Simulation summary

At the r²SCAN level, the (10-10) surface of Sc3Bi2Se (P63/mmc) (remark: on (10−10), next to Sc) shows an energy of NH3's fragments side by side in r2SCAN of -3.02 eV.
According to r²SCAN, ordered EuIn<sub>1.5</sub>Al<sub>0.5</sub> (No. 156) has a shear modulus of 38 GPa and a Young's modulus of 89 GPa.
According to HSE06, NbO<sub>4</sub>Si (No. 59) has a calculated least direct gap of 2.43 eV and a calculated band gap with spin-orbit coupling of 1.88 eV.
According to r²SCAN, ordered Ba<sub>1.5</sub>Sr<sub>1.5</sub>SbN (No. 166) has a volume of 30.8 Å³ per atom.
At the rev-vdW-DF2 level, Bi<sub>2</sub>S<sub>2</sub>Se (No. 166) shows a barrier to sliding of 2.96 meV/Å² and a barrier to sliding, at the harder gap if there are two of 2.96 meV/Å².
At the r2SCANh level, ordered Mg<sub>0.125</sub>Zn<sub>1.875</sub>SiO<sub>4</sub> (No. 5) shows a net moment of 0.00 μB per atom.
At the r²SCAN level, BeGa<sub>2</sub>N<sub>4</sub>Si (No. 121) shows a volume of 9.8 Å³ per atom.
At the HSE06 level, the lithium calcium osmium oxide LiCa<sub>3</sub>OsO<sub>6</sub> (No. 167) shows a calculated band gap of 2.71 eV.
At the the RPA on formation and cohesion (on r2SCAN's orbitals) level, CaTi2N3 (Immm) shows a cohesive energy by the RPA of 5.68 eV per atom.
At the HSE06 level, the sodium silver oxide NaAgO (No. 139) shows a calculated least direct gap of 2.61 eV.
At the r²SCAN level, the (001) surface of Ca3Al2O6 (P1) (remark: perhaps lowered by a distortion) shows a surface energy of 1.27 J/m².
At the r²SCAN level, InRuO4 (P2/c) shows a net moment of 0.00 μB per atom.
According to PBEsol, the titanium chromium germanide Ti<sub>3</sub>Cr<sub>2</sub>Ge<sub>3</sub> (No. 193) has a net moment of 0.00 μB per atom.
At the HSE06 level, β-Ga<sub>2</sub>Se<sub>3</sub> (No. 9) shows a calculated band gap of 2.14 eV. Measurements on it find a band gap of 1.98 eV (β, 300 K, indirect, optical absorption).
According to r2SCAN+rVV10, AgIn<sub>2</sub>SbTe<sub>2</sub> (No. 8) (non-spin-polarized) has a volume of 34.0 Å³ per atom.
According to r²SCAN, the (012) surface of intermetallic Ti<sub>3</sub>Ru (No. 71) has a surface energy of 2.34 J/m².
According to r²SCAN, the zirconium telluride Zr<sub>33</sub>Te<sub>31</sub> (No. 8) (non-spin-polarized) has a volume of 24.8 Å³ per atom.
At the r²SCAN level, trirutile O<sub>6</sub>Ta<sub>2</sub>Zn (remark: without LO-TO splitting) shows a top optical phonon of 889 cm⁻¹.
At the RPA, on RPBE's structures level, the (10-11) surface of intermetallic Y<sub>2</sub>Au<sub>2</sub>Zn<sub>15</sub> (No. 166) (sites: 1) shows an adsorption energy of O in the RPA of -1.40 eV.
At the r²SCAN level, the rubidium iridium fluoride Rb<sub>2</sub>IrF<sub>6</sub> (No. 164) shows a largest atomic moment of 0.52 μB, a magnetisation of 0.00 T and a lead of parallel spins over the best other order of -1 meV per magnetic atom.
At the r²SCAN level, V6CrGe (Pm-3) shows an energy of formation of -0.18 eV per atom.
According to r²SCAN, the (10-10) surface of holmium magnesium germanide HoMgGe (No. 189) has a surface energy of 1.05 J/m².
According to r²SCAN, an interstitial Cu atom in hafnium silicide Hf<sub>5</sub>Si<sub>4</sub> (No. 92) has a binding energy of one added Cu atom of -2.05 eV, a volume that one added Cu atom takes up of 13.3 Å³ and a change of the cell's net moment with one Cu atom added of 0.00 μB.
At the r²SCAN level, GeO<sub>8</sub>Th<sub>3</sub> (No. 121) shows a volume of 14.2 Å³ per atom.
At the G₀W₀@r2SCAN (with r2SCAN's spin-orbit coupling added) level, GaTaO4 (Pnc2) shows a calculated least direct gap by G0W0 with spin-orbit coupling of 5.62 eV and a calculated excess of the least direct gap over the band gap by G0W0 with spin-orbit coupling of 0.12 eV.
According to r²SCAN, the (130) surface of intermetallic NbZn<sub>5</sub> (No. 65) has a surface energy of 1.48 J/m².
According to r2SCAN+rVV10, the calcium lead selenide CaPbSe<sub>2</sub> (No. 166) has a shear modulus of 32 GPa and a Young's modulus of 80 GPa.
At the r²SCAN level, KO<sub>7</sub>P<sub>2</sub>Y (No. 11) shows a calculated least direct gap of 6.12 eV.
According to derived from HSE06, and from the study of self-trapping (r2SCAN, with the carrier's self-interaction removed), with any spin-orbit correction, the bismuth titanium oxide Bi<sub>4</sub>Ti<sub>3</sub>O<sub>12</sub> (No. 9) has a calculated band gap, with any spin-orbit shift, less the depth of the self-trapped electron's level of 2.62 eV.
At the r2SCAN+rVV10 level, the (105) surface of Sr2Zn3As2O2 (I4/mmm) shows a semilocal electron affinity of 2.93 eV and a semilocal ionisation energy of 3.96 eV.
According to r²SCAN, the (112) surface of SrNi2Si2N (I4/mmm) (no spin) has a surface energy of 1.36 J/m².
At the r²SCAN level, N<sub>4</sub>P<sub>2</sub>Th (No. 5) shows a density of 6.80 g/cm³, an energy above competing phases of 232 meV/atom and a cohesive energy of 5.50 eV/atom.